formula, symmetry, system, theory, remark, result
monoclinic ordered Bi2S1.5Te1.5, Cm, "biaxial ε∥ = +3%, (0001) plane", LDA, doubtful: the gap is so narrow that the bands may be inverted, electron band mass 0.74 m₀
β-GaS, -, "+1.5% [11-20] uniaxial strain, lateral dimensions fixed", HSE06+D3, -, ⟨dNN⟩ 2.329 Å; shortest S–neighbor distance in the first coordination shell 2.329 Å; first-shell S bond distance (max.) 2.339 Å
cubic Cu2Sn3Pb, Pn-3m, -, HISS, -, volume 23 Å3/atom
NdCo2Cd, Pmma, -, r2SCAN, 4f moments left out, net spin moment 0.8 μB per atom